{"formula": "clean monoclinic ZrO2(-111) surface", "case": "surface Zr atom (bonded to 6 O, and to N of the adsorbate; 0.9 Å below the adsorbate-free surface's top heavy atom; one of 2 alike) beside intact adsorbed Ti(NMe2)4, adsorption density 0.75 nm⁻²", "xc": "PBEsol ΔSCF on r2SCAN+rVV10 geometries", "remark": "its lab check passed, but had no case like this; less sure for a transition metal in a compound", "core-level Zr 3d5/2 binding-energy shift (relative to the substrate's own line) [eV]": -0.31}